| formula | case | method | remark | result |
|---|---|---|---|---|
| entrance-channel complex of the gas-phase NbClF$_4$ + HCl → NbCl$_2$F$_3$ + HF protolysis | S = 0 | PBE0-D3(BJ)//ωB97X-D3(BJ) | not checked against measurements | H − H(separated reactants) at 298 K -19.8 kJ/mol |
| hexagonal La$_2$O$_3$ | (Al$_{\mathrm{La}}$ + Al$_{\mathrm{La}}$) complex, charge +1, spin 1/2, about C1 symmetry, nucleus: La with 7 O at 2.35 to 2.88 Å, 2.75 Å from the atom with the most spin, mean of 2 alike | HSE06 hybrid DFT | - | integrated spin magnetization in the atom's Voronoi volume -0.004 electrons; d-orbital spin population in the atom's PAW sphere -0.002 electrons |
| a-InGaZnO (In:Ga:Zn = 3:2:1) | O atom (of a hydroxyl; neighbours Zn at 2.03 Å (which has 3 O), In at 2.23 Å (6 O); H at 0.985 Å; 0.98 Å from the defect) at interstitial H (charge +1; as a hydroxyl; nearest metals Zn at 2.4 Å, In at 2.6 Å, Zn at 2.8 Å, Ga at 3.2 Å and Ga at 3.4 Å), convolved with a 1 eV broadening function, energies calibrated on the observed peak of ZnO | r²SCAN with a full core hole | not checked against measurements; a learned potential made the glass | O K-edge σ$_{abs}$ at peak 1 of 4 0.85 Mb; O K-edge XAS peak cross-section (peak 2 of 4) 0.83 Mb; O K-edge absorption cross section at the 3rd of 4 peaks 1.13 Mb; O K-edge absorption cross section at the 4th of 4 peaks 0.39 Mb |
| surface reaction SiHI$_2$* → SiI$_2$* + H* on CsCl-type RuSi (110), Ru/Si-terminated, carrying 14.4 F per nm² beforehand | lateral cell area: 0.97 nm² | rev-vdW-DF2 | this method missed its lab check on clean surfaces' barriers; the surface itself rearranges; the layer rearranges into a lower form than its reference; an adsorbed state may be short-lived; the layer has a lower arrangement that the search missed; the search may have missed a lower arrangement of the layer; may include a further rebuilding of the surface; the layer is metastable; only an estimate, as no saddle converged | reverse activation barrier from the separately adsorbed products 1.13 eV |
| the reaction N2O* → NO* + N* on Pt(111) | - | r²SCAN+rVV10//rev-vdW-DF2 | not checked against measurements | energy change of the surface reaction, each species adsorbed on its own -1.32 eV |
| a-Ga-Zn-O (cation ratio Ga:Zn = 1:5) | O atom (bonded to 4 Zn; 2.99 Å from the defect) at interstitial H (charge -1; as H on metal; nearest metals Zn at 1.7 Å, Zn at 2.0 Å, Zn at 2.4 Å, Zn at 2.5 Å and Zn at 2.9 Å) | r2SCAN meta-GGA | such values missed their lab check; a learned potential made the glass; usually not the lowest form at this charge | C_Q (e²qQ/h) of ¹⁷O -1.23 MHz; EFG asymmetry parameter η 0.21 |
| Cl_O in amorphous In-Ga-Zn-O (In:Ga:Zn = 5:1:6) | original O-site coordination: 1 Ga + 2 In at 1.84, 2.06 and 2.16 Å, respectively | HSE06 hybrid DFT | a learned potential made the glass; not checked against measurements; one site in one model; a lower form exists | Fermi level, counted upwards from the conduction band minimum, at which the ion takes two electrons and parts into a neutral O vacancy and a distant ion (charge +1) 0.07 eV |
| monoclinic Ga$_2$O$_3$ | (Hf$_{\mathrm{Ga}}$ + V$_{\mathrm{Ga}}$) complex, charge -1, spin 1/2, on the Ga site with 4 O at a mean 1.84 Å and the Ga site with 4 O at a mean 1.84 Å, about Cs symmetry, nucleus: Ga with 4 O at 1.83 to 1.86 Å, 3.27 Å from the atom with the most spin, mean of 2 alike | DD-PBE0 on HSE06 geometries | this charge is never the stable one; the isotropic part lacks core polarization | gallium-69 contact hyperfine constant -3.45 MHz; axial hyperfine coupling constant b of ⁶⁹Ga (with A∥ = a + 2b) 0.40 MHz |